{"compound": "ordered In0.5Al1.5NSb", "space_group": "#8", "method": "r2SCAN", "near-Fermi-level density of states (DOS, window half-width ≈ 0.2 eV) [states/eV per atom]": 0.214}